Computed values

## Pb3Bi2Te6 (space group R-3m, rhombohedral)
DFT-LDA results
directionally averaged hole effective mass (harmonic mean): 0.075 m_0
Hill-averaged shear modulus GH: 27.43 GPa
Young's modulus (Voigt–Reuss–Hill average): 68.13 GPa
C11: 84.62 GPa
C12: 20.82 GPa

## Al4P3As (space group Amm2)
r²SCAN results
directionally averaged hole effective mass (harmonic mean): 0.355 m_0

## Na2CaSnBr6 (space group R3, rhombohedral)
vdW-DF results
remark: doubtful
directionally averaged hole effective mass (harmonic mean): 2.610 m_0

## Cd2HgZnTe4 (space group P3m1, trigonal)
DFT-LDA results
remark: doubtful: the gap is so narrow that the bands may be inverted
directionally averaged hole effective mass (harmonic mean): 0.073 m_0

## IrPTe (space group Pmn2_1, orthorhombic)
r²SCAN results
directionally averaged hole effective mass (harmonic mean): 0.271 m_0

## BNbO4 (space group F-43m)
r²SCAN results
remark: doubtful
directionally averaged hole effective mass (harmonic mean): 2.077 m_0

## Fr2PIBr4 (space group I4mm, tetragonal)
r²SCAN results
directionally averaged hole effective mass (harmonic mean): 2.614 m_0
max. Γ phonon freq. (computed cell): 328.7 cm^-1
formation energy referenced to the I4mm phases of Fr2PBr5 and Fr2PI5: 6.691 meV per atom

## Ga3AlAsSb3 (space group Cm, monoclinic)
r2SCAN+D3(BJ) results
directionally averaged hole effective mass (harmonic mean): 0.104 m_0

## Cs3RbBr3I (space group Amm2)
GGA-PBEsol results
remark: doubtful
directionally averaged hole effective mass (harmonic mean): 1.837 m_0

## Mg3Te2S (space group Cc, monoclinic)
TASK results
remark: doubtful
directionally averaged hole effective mass (harmonic mean): 0.900 m_0

## Li2GaScO4 (space group P2/m, monoclinic)
r2SCAN+D3(BJ) results
remark: doubtful
directionally averaged hole effective mass (harmonic mean): 1.484 m_0

## half-Heusler TaCoSn (space group F-43m, cubic)
DFT-LDA results
directionally averaged hole effective mass (harmonic mean): 1.191 m_0
Hill-averaged shear modulus GH: 97.70 GPa
Young's modulus (Voigt–Reuss–Hill average): 250.9 GPa
C11: 352.2 GPa
C12: 114.3 GPa

## ScLu2TaO7 (space group Cmcm, orthorhombic)
r²SCAN results
directionally averaged hole effective mass (harmonic mean): 1.747 m_0
max. Γ phonon freq. (computed cell): 924.6 cm^-1

## GaAl2BSb4 (space group Pm)
DFT-LDA results
directionally averaged hole effective mass (harmonic mean): 0.138 m_0
max. Γ phonon freq. (computed cell): 530.8 cm^-1

## Rb2K2Sr3CaSb4 (space group Fmm2)
r²SCAN results
directionally averaged hole effective mass (harmonic mean): 1.058 m_0
max. Γ phonon freq. (computed cell): 186.6 cm^-1
formation energy referenced to the P4mm phases of RbKCa2Sb2 and RbKSr2Sb2: 2.925 meV per atom

## Bi4P2S3 (space group P-3m1)
rVV10 results
remark: doubtful
directionally averaged hole effective mass (harmonic mean): 0.410 m_0

## GaB4As4Sb (space group I-4)
r²SCAN results
directionally averaged hole effective mass (harmonic mean): 0.251 m_0
max. Γ phonon freq. (computed cell): 643.1 cm^-1

## ordered Sc0.5Al0.5N (space group R-3m, rhombohedral)
GGA-PBEsol results
directionally averaged hole effective mass (harmonic mean): 0.442 m_0
Hill-averaged shear modulus GH: 166.7 GPa
Young's modulus (Voigt–Reuss–Hill average): 403.4 GPa
C11: 469.3 GPa
C12: 128.4 GPa

## B7N2P4As (space group R3m, rhombohedral)
r2SCAN+rVV10 results
directionally averaged hole effective mass (harmonic mean): 0.319 m_0

## Fr3AtI2Br3Cl3 (space group Cm, monoclinic)
r²SCAN results
remark: doubtful
directionally averaged hole effective mass (harmonic mean): 1.551 m_0

## Ag4C2S5O (space group P1, triclinic)
HSEsol results
remark: doubtful
directionally averaged hole effective mass (harmonic mean): 1.147 m_0

## RbLiMgSe2 (space group I-4m2, tetragonal)
GGA-PBEsol results
directionally averaged hole effective mass (harmonic mean): 1.033 m_0
Hill-averaged shear modulus GH: 13.89 GPa
Young's modulus (Voigt–Reuss–Hill average): 35.31 GPa
C11: 58.16 GPa
C12: 8.51 GPa

## Cu2TeCl6 (space group R-3)
rVV10 results
remark: doubtful
directionally averaged hole effective mass (harmonic mean): 2.926 m_0

## Cs2CaMgF6 (space group Fm-3m)
r²SCAN results
remark: doubtful
directionally averaged hole effective mass (harmonic mean): 2.067 m_0

## InAl2P2Sb (space group I-4m2, tetragonal)
GGA-PBEsol results
directionally averaged hole effective mass (harmonic mean): 0.207 m_0
Hill-averaged shear modulus GH: 34.75 GPa
Young's modulus (Voigt–Reuss–Hill average): 88.92 GPa
C11: 121.7 GPa
C12: 28.95 GPa

## Al3GaGeAs2Se (space group Cm)
GGA-PBEsol results
remark: doubtful
directionally averaged hole effective mass (harmonic mean): 0.257 m_0

## Na2CdGeSe4 (space group I-4)
r2SCAN+D3(BJ)-ATM results
directionally averaged hole effective mass (harmonic mean): 0.569 m_0

## MgHgZn2Te4 (space group P3m1, trigonal)
TASK results
directionally averaged hole effective mass (harmonic mean): 0.304 m_0

## MgHgZn3S5 (space group R3m, rhombohedral)
r2SCAN+D3(BJ) results
directionally averaged hole effective mass (harmonic mean): 0.551 m_0

## Sc2In3GaN6 (space group C2/m, monoclinic)
r²SCAN results
directionally averaged hole effective mass (harmonic mean): 0.603 m_0

## Al6PAs5 (space group C222)
DFT-LDA results
directionally averaged hole effective mass (harmonic mean): 0.255 m_0

## magnesium orthogermanate (space group P-3m1, trigonal)
DFT-LDA results
directionally averaged hole effective mass (harmonic mean): 4.913 m_0